{"compound": "scandium gold nitride (Sc3AuN)", "space_group": "C2/c, #15", "method": "DFT-r2SCAN", "DOS at E_F with SOC [per eV per atom]": 0.73}
{"compound": "Mg-In compound Mg2In5", "space_group": "C2/c, #15", "method": "DFT-r2SCAN", "principal component of the electric field gradient at the magnesium site [×10²¹ V/m²]": 0.18, "η of the EFG at Mg": 0.27, "Mg NQCC (absolute value) [MHz]": 0.883, "highest NQR transition frequency for Mg [MHz]": 0.261}
{"compound": "Ca-Ir-In compound Ca2Ir3In5", "space_group": "Cmc21, #36", "system": "193Ir Mössbauer resonance", "method": "DFT-r2SCAN", "average Mössbauer isomer shift (IS) referenced to iridium metal [mm/s]": 0.38}
{"compound": "sodium calcium cerium selenide (Na2Ca3CeSe6)", "space_group": "C2/m, #12", "method": "r2SCAN+rVV10", "ΔE_f [eV atom⁻¹]": -1.99}